First-principles data

rhombohedral Y-Ti-Fe compound YTi2Fe9 (No. 166) by r2SCAN → saturation magnetisation μ_0M_s 1.23 T, spin polarization at the Fermi level -32 %
CoNiPt (I4mm) by r2SCAN → saturation magnetisation μ_0M_s 0.97 T, spin polarization at the Fermi level -57 %
monoclinic BaCoCr2O8 (barium cobalt chromium oxide) (No. 12) by r2SCAN+U → saturation magnetisation μ_0M_s 0.19 T
La2Mg2Sb3 (C2/m) by r2SCAN+rVV10 → saturation magnetisation μ_0M_s 0.019 T, spin polarization at the Fermi level -2 %
Hf2V3Fe (R-3m) by r2SCAN → saturation magnetisation μ_0M_s 0.085 T, spin polarization at the Fermi level -55 %
K4LiPa3Se8 (R-3m) by r2SCAN+rVV10 → saturation magnetisation μ_0M_s 0.10 T, spin polarization at the Fermi level 100 %
monoclinic PdGeSbO6 (No. 15) by r2SCAN → saturation magnetisation μ_0M_s 0.12 T
tetragonal Ni-Rh-Pt compound Ni9RhPt2 (No. 123) by r2SCAN → saturation magnetisation μ_0M_s 0.76 T, spin polarization at the Fermi level -75 %
ZrCo4Sn (F-43m) by r2SCAN → saturation magnetisation μ_0M_s 0.84 T, spin polarization at the Fermi level -97 %
rhombohedral Na4Mn3TiSe8 (sodium manganese titanium selenide) (No. 166) by r2SCAN → saturation magnetisation μ_0M_s 0.44 T, spin polarization at the Fermi level 100 %
TlBe2NpCl8 (R-3) by r2SCAN+U → saturation magnetisation μ_0M_s 0.15 T
monoclinic Co-Ni-Pt compound Co2Ni2Pt (No. 12) by r2SCAN → saturation magnetisation μ_0M_s 1.14 T, spin polarization at the Fermi level -71 %